Computed values

crystal	space group	case	theory	remark	CBM depth below vacuum [eV]
PtSiS	-	(100)-oriented film, ~9 Å thick, outermost S replaced by O	PBEsol	-	4.96
Ca₂CdI₆	P-31m	atomically thin sheet, 1 ML	LDA	-	4.01
LuO₂(010) surface	C2/m	3.6 Å thick film	r2SCAN	-	1.95
Pb3SeTe2	Immm	(001) surface, 13.4 Å film	HSE06	-	3.98
KZnP	-	(11-20)-oriented film, ≈10-Å-thick layer, indices in the ordered crystal's lattice basis	HSE06	-	2.25
In₄GaP₂As₃(100) surface	C2	9.3 Å thick film	HISS	-	3.41
GaAl₂N₃(100) surface	I-4m2	6.3 Å thick film	PBEsol	-	3.62
Sr₂SiO₄ (strontium orthosilicate)	Fddd	(001)-oriented surface, 16.1 Å thick film	PBEsol	-	2.28
MgCN₂ (magnesium cyanamide)	I-42d	(110)-oriented surface, 15.8 Å thick film	vdW-DF2	doubtful: the cells may differ in a second way, such as a distortion that only some of them made, so their differences needn't come from the stated change	2.48
PtS2	P63mc	sheet, 1 layer	LDA	-	4.77
In₂AlP₃(010) surface	Cm	12.2 Å thick film	HSE06	-	3.95
AlB₂PAs₂(100) surface	Imm2	3.5 Å thick film	LDA	-	4.18
HfZrS4	-	sheet	sX-LDA	-	5.39
Mg₃Zn₃S₅Se(010) surface	Cm	5.9 Å thick film	PBEsol	-	3.31
Pb₃SnSe₄(110) surface	P4/mmm	12.1 Å thick film	PBEsol	-	3.59
4H-silicon carbide(10-10) surface	-	10.7 Å slab, dangling bonds saturated with H	HSE06	-	1.97
SnGe₃(100) surface	C2	10.4 Å slab, dangling bonds saturated with H	PBEsol	-	3.84
AgInSeTe(11-20) surface	R3m	8.9 Å thick film	HSE06	-	4.57
AgGaS2	Pmn21	(100) surface, 5.8 Å film	PBEsol	-	4.36
InGa2P3	C2	(100) surface, 5.9 Å film	WC	-	4.64
HfZr₂S₃Se₃	-	neutral zirconium vacancy (site 2 of 2) in a sheet, 27-atom supercell	HSE06	doubtful	4.66
CuCoS2	-	(11-20) film, about 12 Å thick (on the ordered crystal's own axes)	HSE06	-	4.85
Y₂Se₃ (yttrium(III) selenide)	C2/c	(010)-oriented surface, 12.0 Å thick film	HSE06	-	3.33
Sn₃Ge₃S₄Se₈	-	atomically thin sheet	LDA	-	5.75
CaPdSeO6	P312	(11-20) surface, 10.0 Å film	HSE06	-	5.41
Na₃Ca₂BiO₆(001) surface	Fddd	5.0 Å thick film	LDA	-	2.28
Y₂CF₂	-	(11-20)-oriented film, thickness t ≈ 7 Å (ordered-cell indices), Lu substitution at the outermost Y sites	HSE06	-	1.75
Cd₃S₂Te(10-10) surface	P6₃mc	3.7 Å thick film	HISS	-	3.27
honeycomb layered Na₃SbCo₂O₆(010) surface	-	9.1 Å thick film	HSE06	-	1.90
InAl2BAs4	R3m	(11-20) surface, 9.8 Å film	PBEsol	-	4.38
BaSrCdAs₂(100) surface	Cmc2₁	9.0 Å thick film	r2SCAN	-	2.81
Rb₂SrSn₂Se₄(010) surface	C2/m	8.4 Å thick film	HSE06	-	2.49